DFT results

* Sr2LuBiO6 in C2/m, Cd-for-Lu substitution, 1 in every 4 substituted: r2SCAN total magnetization of the cell 0.976 μB, max. atomic spin moment ms 0.109 μB
* GdNbO4 in C2/c, Sn-for-Nb substitution, 1 in every 4 substituted: r2SCAN total magnetization of the cell 27 μB, max. atomic spin moment ms 6.744 μB
* Ba2SrSeO6 in Fm-3m, As-for-O substitution, 1 in every 24 substituted: PBEsol+SOC total magnetization of the cell 0.999 μB, max. atomic spin moment ms 0.302 μB, maximum absolute local orbital moment 0.198 μB
* LaY2Lu3O9 in Cm, neutral Lu vacancy (site 2 of 3), 30 atoms/cell: PBEsol total magnetization of the cell 3 μB, max. atomic spin moment ms 0.607 μB
* Th2S3-type Ti2O3 in Pnma, Pb-for-Ti substitution (site 2 of 2), 1 in every 16 substituted: TM total magnetization of the cell 0.084 μB, max. atomic spin moment ms 0.028 μB
* CsLi2Sb in Pmmn, Sn-for-Sb substitution, 1 in every 8 substituted: HISS total magnetization of the cell 1 μB
* KScSeTe in R3m, neutral Sc-on-K antisite, 28 atoms/cell: PBEsol (remark: doubtful: the moment doesn't fit the electron count, so bands are partly filled on this k-mesh) total magnetization of the cell 1.406 μB, max. atomic spin moment ms 0.374 μB
* Al6PAs3Sb2 in P3m1, neutral Sb vacancy (site 1 of 2), 48 atoms/cell: HSE06 (remark: doubtful) total magnetization of the cell 0.500 μB, max. atomic spin moment ms 0.042 μB